Crystal & Symmetry & Case & Method & Result \\
\hline
wurtzite AlN & P6_3mc & shear strain of +3% between the [1-100] and [11-20] directions & TM & total energy per atom referenced to zero strain 3.594 meV atom⁻¹; shear stress τ 3.698 GPa \\
Ta2SnO6 & C2/c & -4.5% biaxial strain in the (010) plane, other dimensions held & PET-OMAD-S (machine-learned potential) & total energy per atom referenced to zero strain 44.51 meV atom⁻¹; mean biaxial stress (tension positive) -13.33 GPa \\
Au1 Ni6 Pt1 & P4/mmm & (001) plane strained biaxially by -1.5% & SevenNet-0 (machine-learned potential) & total energy per atom referenced to zero strain 2.510 meV atom⁻¹; mean biaxial stress (tension positive) -2.239 GPa \\
RbInI4O12 & C2 & +1% biaxial strain in the (001) plane & PBEsol & total energy per atom referenced to zero strain 0.256 meV atom⁻¹; mean biaxial stress (tension positive) 0.489 GPa \\
S6 Si5 & C2/m & -0.8% strain applied along the [100] axis & PET-OMAD-S (machine-learned potential) & total energy per atom referenced to zero strain 0.268 meV atom⁻¹; uniaxial normal stress (compression negative) -0.631 GPa \\
Ba1 P1 Pt2 & I4_1/amd & (110) plane strained biaxially by +1.5% & PET-OMat-S (machine-learned potential) & total energy per atom referenced to zero strain 3.139 meV atom⁻¹; mean biaxial stress (tension positive) 1.283 GPa \\
In1 Ru2 Ta1 & Fm-3m & shear strain of +6.75% between the [110] and [001] directions & PBEsol & total energy per atom referenced to zero strain 27.85 meV atom⁻¹; shear stress τ 8.547 GPa \\
As1 Cd6 Cs3 P5 Rb3 & P31m & uniaxially strained by -2.25% along [1-100], zero transverse strain & PET-OMAD-S (machine-learned potential) & total energy per atom referenced to zero strain 4.009 meV atom⁻¹; uniaxial normal stress (compression negative) -1.821 GPa \\
Cd2 O5 U1 & C2/c & (001) plane strained biaxially by +2% & r2SCAN & total energy per atom referenced to zero strain 3.600 meV atom⁻¹; mean biaxial stress (tension positive) 2.044 GPa \\
SmAsSe & P4/nmm & -3.6% biaxial strain in the (001) plane & SevenNet-0 (machine-learned potential) & total energy per atom referenced to zero strain 30.48 meV atom⁻¹; mean biaxial stress (tension positive) -5.793 GPa \\
ordered GaSe0.625S0.375 & P3m1 & biaxially strained by +2% in the (0001) plane, cell otherwise fixed & PET-MAD-S 1.6+D3(BJ) (machine-learned potential) & total energy per atom referenced to zero strain 7.506 meV atom⁻¹; mean biaxial stress (tension positive) 2.463 GPa \\
rock-salt ZnO & Fm-3m & uniaxially strained by -1.5% along [111], zero transverse strain & PET-MAD-S 1.6 (machine-learned potential) & total energy per atom referenced to zero strain 2.088 meV atom⁻¹; uniaxial normal stress (compression negative) -4.662 GPa \\
SC16 GaAs & - & -1% strain applied along the [110] axis & HSE06 & total energy per atom referenced to zero strain 0.898 meV atom⁻¹; uniaxial normal stress (compression negative) -1.273 GPa \\
As4 Ga4 Hg1 S1 & R3m & (10-10) plane strained biaxially by +2.4% & PET-OMat-S (machine-learned potential) & total energy per atom referenced to zero strain 10.10 meV atom⁻¹; mean biaxial stress (tension positive) 2.697 GPa \\
TiPdGe & Pnma & +1% uniaxial strain along [001] & r2SCAN & total energy per atom referenced to zero strain 0.995 meV atom⁻¹; uniaxial normal stress (compression negative) 2.090 GPa \\
Cu1 La4 O7 & C2/m & uniaxially strained by +1.6% along [100], zero transverse strain & MACE-MPA-0 (machine-learned potential) & total energy per atom referenced to zero strain 2.449 meV atom⁻¹; uniaxial normal stress (compression negative) 3.115 GPa \\